Computed values

Task: estimate the r2SCAN+U result for LiTl₃Mn₂Cl₉ (P3̄m1).
Answer: calculated band gap including spin-orbit coupling 0.00 eV

Task: estimate the r2SCAN result for ZrNi₂Pt (I4̄m2).
Answer: Zr 4d projected DOS at the Fermi level (states/eV per Zr atom) 0.31, Ni 3d projected DOS at the Fermi level (states/eV per Ni atom) 0.54 and Pt 5d projected DOS at the Fermi level (states/eV per Pt atom) 0.26

Q: What does r2SCAN give for Ca3Zn2Al7 (R-3m)?
A: The shear modulus G is 46.9 GPa, the Young's modulus is 114 GPa, the Poisson's ratio is 0.21, the volumetric mass density is 3.08 g cm⁻³, the B is 65.6 GPa and the Ranganathan–Ostoja-Starzewski anisotropy index is 0.04.

Task: estimate the r2SCAN result for RbUO₃Br (P2₁/m).
Answer: EFG Vzz (Rb) 3.30 ×10²¹ V/m², asymmetry parameter of the electric field gradient at Rb 0.34, size of the Rb NMR quadrupolar coupling CQ 10.6 MHz, max. NQR freq. (Rb) 5.43 MHz, EFG Vzz (U) 59.8 ×10²¹ V/m² and asymmetry parameter of the electric field gradient at U 0.84